Computed values

Task: estimate the B2GP-PLYP-D3(BJ)//ωB97X-D3(BJ) result for Cl-atom loss on electron ionization of gaseous PCl5 (products: PCl4⁺ + Cl + 2 e⁻) (remark: not checked against measurements).
Answer: 0 K thermochemical threshold energy 9.13 eV

Task: estimate the PBE0-D3(BJ)//ωB97X-D3(BJ) result for the gas-phase dissociative electron attachment e⁻ + GaHEt → GaH⁻ + C2H5 (remark: not checked against measurements).
Answer: 0 K thermochemical threshold energy 1.10 eV

Task: estimate the PBE0-D3(BJ)//ωB97X-D3(BJ) result for the gas-phase ion-pair formation e⁻ + IrCp2 → IrCp⁺ + Cp⁻ + e⁻ (remark: not checked against measurements).
Answer: 0 K thermochemical threshold energy 9.27 eV

Q: What does ωB97M-V//ωB97X-D3(BJ) give for the gas-phase electron-impact dissociative ionization e + LaCl3(C2H4) → LaCl3⁺ + C2H4 + 2e (remark: not checked against measurements)?
A: The 0 K thermochemical threshold energy is 10.80 eV.